First-principles data

Q: What does DFT-HSE06 give for the complex formed by Lu incorporated on the Hf sublattice and Ti incorporated on the Hf sublattice (Lu(Hf)–Ti(Hf)) in baddeleyite-type HfO₂ (charge 0, spin 1/2, about C1 symmetry, nucleus: Ti with 7 O at 1.82 to 2.24 Å, part of the defect, 2.08 Å from the atom with the most spin) (remark: transition-metal guests' couplings missed their lab check; much of the isotropic part may be the PAW potential's error; the orbital term is left out, and may be large)?
A: The smallest-magnitude principal value of the ⁴⁷Ti hyperfine tensor is 2.74 MHz, the ⁴⁷Ti hyperfine matrix eigenvalue with the second-largest absolute value is 3.41 MHz, the ⁴⁷Ti hyperfine matrix eigenvalue with the largest absolute value is 3.63 MHz and the core spin-polarisation contribution to the ⁴⁷Ti Fermi contact term is -1.79 MHz.